First-principles data

carbon (No. 227), He interstitial at the (111) intrinsic stacking fault, charge state 0
functional: r²SCAN (VASP)
Q_Bader(He), lowest-energy fault site: -0.1 e
distance from He to its nearest C neighbour at the most energetically favourable site in the fault: 1.699 Å
Bader charge on He in the bulk-like region far from the fault: -0.1 e
distance from He to its nearest C neighbor in the bulk-like region far from the fault: 1.599 Å
V_rel (far from the fault): 4.2 Å^3

vitreous Ga₂O₃, one He atom, at rest in the deepest energy well of a single cell, centered 2.51 Å from the closest atom of the undisturbed matrix, with a closest contact of 2.54 Å between He and O
functional: r²SCAN+rVV10
remark: a learned potential made the glass
q_Bader(He): -0.02 e
largest single-atom displacement of the glass network: 0.08 Å
glass strain energy: 0.01 eV

vitreous HfAl₂O₅, one He atom, at rest in the deepest energy well of a single cell, centered 2.35 Å from the closest atom of the undisturbed matrix, with a closest contact of 2.44 Å between He and O
functional: r²SCAN+rVV10
remark: a learned potential made the glass
q_Bader(He): -0.03 e
largest single-atom displacement of the glass network: 0.10 Å
glass strain energy: 0.03 eV

vitreous Al₂SiO₅, one He atom, at rest in the deepest energy well of a single cell, centered 2.62 Å from the closest atom of the undisturbed matrix, with a closest contact of 2.64 Å between He and O
functional: r²SCAN+rVV10
remark: a learned potential made the glass
q_Bader(He): -0.02 e
largest single-atom displacement of the glass network: 0.03 Å
glass strain energy: 0.00 eV

gallium arsenide (No. 216), interstitial helium atom at a (110)-oriented antiphase boundary, with an in-plane translation away from the ideal structure, q = 0
functional: r²SCAN (VASP)
Q_Bader(He), lowest-energy fault site: -0.1 e
distance from He to its nearest Ga neighbour at the most energetically favourable site in the fault: 2.466 Å
Bader charge on He in the bulk-like region far from the fault: -0.1 e
distance from He to its nearest Ga neighbor in the bulk-like region far from the fault: 2.506 Å
V_rel (far from the fault): 3.8 Å^3

platinum (No. 225), He interstitial at the (111) intrinsic stacking fault
functional: DFT-r2SCAN
Q_Bader(He), lowest-energy fault site: -0.06 e
nearest-neighbour distance of He at the lowest-energy site in the fault: 1.825 Å
Bader charge on He in the bulk-like region far from the fault: -0.06 e
shortest interatomic distance to He at a site far from the fault: 1.824 Å
V_rel (far from the fault): 10.2 Å^3

amorphous SiO2 of low density, one He atom, at one cell's lowest site, centred 3.04 Å from the nearest atom of the undisturbed glass, closest contact He to O 3.04 Å, at rest
functional: r²SCAN+rVV10
remark: the glass is a bond-switching model
q_Bader(He): -0.01 e
largest single-atom displacement of the glass network: 0.01 Å
glass strain energy: 0.00 eV

vitreous HfO₂, one He atom, TS geometry, diffusion bottleneck of a single cell, ring with 5 Hf and 5 O, center 0.93 Å from the nearest atom of the guest-free host, shortest contact d(He–Hf) = 1.95 Å
functional: r²SCAN+rVV10
remark: a learned potential made the glass; bonds of the glass change
q_Bader(He): -0.02 e
largest single-atom displacement of the glass network: 1.38 Å
glass strain energy: 0.55 eV